DFT results

ordered Sn₀.₅Ge₀.₅Se in #26
functional: rev-vdW-DF2
lattice constant a: 4.030 Å
lattice constant b: 4.447 Å
lattice constant c: 11.30 Å
density: 5.728 g/cm³
mean distance to the nearest neighbour: 2.637 Å
mean spacing of the layers: 5.649 Å

HgIn in R-3m, Si substituting for In, under +2.4% of biaxial strain in the (0001) plane, 4% Si
functional: GGA-PBEsol
lattice constant a: 3.683 Å
lattice constant c: 12.65 Å
mean distance from the doped site to its 6 nearest neighbours: 2.796 Å
change in volume per atom: -1.366 %

BeZrSi in #63, (10-10) biaxial strain ε_∥ = +0.75%, ordered-cell indexing
functional: GGA-PBEsol
lattice constant a: 3.743 Å
lattice constant b: 6.414 Å
lattice constant c: 7.211 Å

Sn₂CSi in #115, substitutional Bi on the Sn site, 1/16 substitution
functional: r²SCAN
lattice constant a: 3.928 Å
lattice constant c: 5.601 Å
mean distance from the doped site to its 4 nearest neighbours: 2.540 Å
change in volume per atom: 1.245 %